Crystal, Space group, Method, Remark, net magnetic moment μ [μ_B/atom]
NaCu2Se2, P42/m, r2SCAN+rVV10, -, 0.0
monoclinic Ga4SrO7, "C2/c, No. 15", DFT-r2SCAN, -, 0.0
orthorhombic PbRa2F6, "Fmm2, No. 42", DFT-r2SCAN, -, 0.0
hexagonal Ag3ReP2, "P-6m2, No. 187", DFT-PBEsol, -, 0.0
monoclinic MoNb2AsTe3, "P2_1/m, No. 11", r2SCAN+rVV10, -, 0.0
orthorhombic AlRbCl4, "Fddd, No. 70", r2SCAN+rVV10, -, 0.0
orthorhombic Na10K11Cl21, "Imm2, No. 44", r2SCAN+rVV10, -, 0.0
rhombohedral CaTiB2O6, "R-3, No. 148", DFT-r2SCAN, -, 0.0
tetragonal AlPt3Mg2Ge3, "I-4m2, No. 119", DFT-r2SCAN, -, 0.0
rock-salt YAs, Fm-3m, r2SCAN+rVV10, -, 0.0
LiAl(BF4)F3, R3, r2SCAN+rVV10, -, 0.0
NaCN2H, Pbcm, DFT-r2SCAN, -, 0.0
triclinic TlSeCl, "P1, No. 1", r2SCAN+rVV10, -, 0.0
tetragonal Ti2Na2As2N, "I4/mmm, No. 139", r2SCAN+rVV10, the magnetic order is undecided, 0.1
cubic MoSrO3, "Pm-3m, No. 221", DFT-r2SCAN, -, 0.0
tetragonal PdCaH2, "P4/mmm, No. 123", DFT-PBEsol, -, 0.0